Computed values

Crystal & Symmetry & System & Functional & Result \\
\hline
BaSrPtZn & R3m & (11-20) surface, 8.9 Å film & r²SCAN & density of electronic states g(E) within roughly 0.2 eV on either side of the Fermi level 0.487 states/eV per atom \\
Sc₅BiSe₄ & Immm, #71 & neutral Sc-site vacancy (V_Sc) (site 2 of 3), 30-atom cell & PBEsol & density of electronic states g(E) within roughly 0.4 eV on either side of the Fermi level 0.505 states/eV per atom \\